Computed values

| Compound | System | Functional | Remark | Result |
|---|---|---|---|---|
| a free-standing (111) film of 5 cation layers cut from polar orthorhombic (Pca21) Hf0.5Zr0.5O2 | polar axis c, Hf and Zr in alternate planes, at -3% biaxial strain, with 1 × (OH⁻ added on the positive face and H⁺ added on the negative face) per 43 Å² cell | r2SCAN+rVV10 | not checked against measurements; rough, as the bare film leaves this phase | ΔE per surface charge pair added by H2O uptake, vs. the bare slab (negative if favorable) -1.683 eV |
| unsupported 6-cation-layer (001) slab cleaved from ferroelectric o-ZrO2 (Pca21) | polar direction [001], HF taken up on top and bottom (1 each per 27 Å² cell), faces identified by the polarization of the freshly cut slab | LDA on r2SCAN+rVV10 geometries | not checked against measurements; the film left that phase as it relaxed, and what it became depends on the search; rough, as the bare film leaves this phase | adsorption energy per HF relative to the bare film (negative if favorable) -3.066 eV |
| free-standing (110) slab of tetragonal (P42/nmc) HfO2 with 6 cation layers | 1 O replaced with 1 NH per face per 26 Å² surface unit cell, indices based on a 3.6 × 3.6 × 5.2 Å unit cell | r2SCAN+rVV10 | not checked against measurements; the film left that phase as it relaxed, and what it became depends on the search; the bare film was held to its symmetry | reaction energy relative to the bare film per O replaced by NH, with NH3 consumed and H2O released (negative if favorable) 0.104 eV |